With r2SCAN+rVV10, we obtain for CuZn2GaTe4 (I-42m) an effective static dielectric constant seen by a point charge of 11.5.

Calculations on Pr$_{10}$Ge$_6$O$_{27}$ (#1) with HSE (remark: 4f levels left out) yield a calculated band-gap energy of 5.18 eV.

With r²SCAN, we obtain for SrBi$_7$V$_8$O$_{32}$ (#1) (no spin) an average volume per atom of 13.4 Å^3/atom.

Calculations on MgBe2P2 (P-3m1) with r²SCAN yield an average volume per atom of 14.3 Å^3/atom.